MnCoB4 [Pmm2], (110) surface, 9.4 Å film / r²SCAN / average DOS within approximately ±0.2 eV of the Fermi level: 0.347 states/eV per atom
hcp Li(0001) surface, 5.1 Å film / rSCAN / average DOS within approximately ±0.2 eV of the Fermi level: 0.502 states/eV per atom
NbW(010) surface [Cmmm], 4.5 Å film / WC / average DOS within approximately ±0.2 eV of the Fermi level: 1.194 states/eV per atom
Mn3Sn(0001) surface [P6_3/mmc], 4.2 Å film / r²SCAN / average DOS within approximately ±0.2 eV of the Fermi level: 0.826 states/eV per atom / spin polarisation in the vicinity of the Fermi level: -42.22 % / maximum spin magnetic moment on a single atom: 3.490 Bohr magnetons
TaTi(110) surface [Pm-3m], 4.6 Å film / rev-vdW-DF2 / average DOS within approximately ±0.2 eV of the Fermi level: 1.535 states/eV per atom
Zn, (10-10) thin film, about 11 Å thick, with Pb for the outermost Zn / rev-vdW-DF2 / average DOS within approximately ±0.2 eV of the Fermi level: 0.328 states/eV per atom
1T-RhTe2 [P-3m1], (10-10) surface, 16.9 Å film / PBE (remark: doubtful) / average DOS within approximately ±0.2 eV of the Fermi level: 0.427 states/eV per atom
AuAg3 [R-3m], (11-20) surface, 4.3 Å film / PBEsol (remark: doubtful) / average DOS within approximately ±0.2 eV of the Fermi level: 0.428 states/eV per atom
CoAu [P4/mmm], (110) surface, 3.9 Å film / r²SCAN / average DOS within approximately ±0.2 eV of the Fermi level: 0.561 states/eV per atom / spin polarisation in the vicinity of the Fermi level: -48.87 % / maximum spin magnetic moment on a single atom: 2.041 Bohr magnetons
WMoSi4 [C2/m], (110) surface, 11.9 Å film / PBE / average DOS within approximately ±0.2 eV of the Fermi level: 0.448 states/eV per atom
TiRuO4(110) surface [I4_1md], 9.3 Å film / PW91 / average DOS within approximately ±0.2 eV of the Fermi level: 0.575 states/eV per atom
rock salt YSb(001) surface, 18.4 Å film / r²SCAN+rVV10 / average DOS within approximately ±0.2 eV of the Fermi level: 0.088 states/eV per atom